First-principles data

formula & space group & method & result \\
\hline
orthorhombic Li7Zn4GaN6 & C222 & HSE & computed band gap with SOC 2.42 eV \\
triclinic Ba24AuIn16P31 & P1 & HSEsol & computed band gap with SOC 1.13 eV; density 4.94 g/cm³; formation energy with respect to competing phases 17 meV/atom \\